{"compound": "non-crystalline InGaZnO4 formed by cooling at 270 kelvin per picosecond", "system": "In atom (bonded to 6 O; 2.03 Å from the defect) at an O vacancy (charge +2; the missing O was bonded to 3 In and 1 Ga; nearest metals In at 2.0 Å, In at 2.2 Å, Ga at 2.8 Å, In at 2.8 Å and In at 3.5 Å)", "method": "r²SCAN", "remark": "not checked against measurements; a learned potential made the glass; the structure isn't a minimum in HSE06; includes a lasting rearrangement of the glass; without the cell's charged background, about 0.2 eV higher per unit of positive charge; with the core hole its sign may differ", "ΔEB(In 1s, initial state) with respect to the pristine-film In average [eV]": 0.10, "initial-state In 1s core-level shift (CLS) from the same atom's binding energy in the pristine structure [eV]": -0.06}